Simulation summary

compound; case; theory; remark; Bader charge of the attacked B [e]; Bader charge of the leaving O [e]; Bader charge of the molecule's attacking H [e]; Bader charge of the transferred H [e]
Si30B8O72 model of borosilicate glass with four B for every 15 Si; reaction B-O + H2 → B-H + H-O of one molecule with one B-O bond, at one 1.37 Å bond picked as typical, with the attacked B bonded to 3 O, and the leaving O to 1 B and 1 Si at an angle of 118° to the bond, with the molecule beside it, before it reacts; r²SCAN+rVV10; the glass is a bond-switching model; 2.43; -1.62; -0.01; 0.01